Simulation summary

MACE-MPA-0 (machine-learned potential) gives rutile SnO₂ ([001], [100] shear strain component = +3.6%) an energy relative to the unstrained cell of 4.360 meV/atom and a shear stress of 3.101 GPa.
DFT (PBEsol) gives InGa₂Al₂Sb₅ in #44 (under biaxial strain of -2% in the (100) plane) an energy relative to the unstrained cell of 8.041 meV/atom and a mean in-plane stress, positive in tension of -2.130 GPa.
DFT (r2SCAN) predicts that BN in F-43m (+1.5% uniaxial strain along [111]) has an energy relative to the unstrained cell of 3.821 meV/atom and a uniaxial stress, positive in tension of 14.29 GPa.
GFN1-xTB (tight binding) predicts that Ag₇Cd in #65 (under biaxial strain of +1% in the (010) plane) has an energy relative to the unstrained cell of 0.929 meV/atom and a mean in-plane stress, positive in tension of 0.736 GPa.